film of CuGaSe2(101) (I-42d) on Li2O(111) (Fm-3m)
functional: r2SCAN+rVV10 with HSE06 band edges
VBO (CuGaSe2 − Li2O): 1.50 eV
CBO (CuGaSe2 − Li2O): -3.80 eV

film of BeO(10-10) (P63mc) on Bi2O2Se(112) (I4/mmm)
functional: r2SCAN+rVV10 with HSE06 band edges
VBO (BeO − Bi2O2Se): -2.96 eV
CBO (BeO − Bi2O2Se): 5.69 eV